DFT results

DFT (PBE) run on Ni₃Cd₂Sn₂ in C2/m, (1 1 0)-oriented surface, 8.0 Å slab finished: work function = 4.1 eV
DFT (r2SCAN) run on NbNi₃ in Pmmn, (1 0 0)-oriented surface, 6.3 Å slab finished: work function = 4.7 eV
DFT (PBE) run on HfZrSi₂ in P2₁/m, (0 1 0)-oriented surface, 3.8 Å slab finished: work function = 3.9 eV
PBE+D3(BJ) run on WPI in P6₃mc, nanosheet, 2L (remark: doubtful) finished: work function = 3.0 eV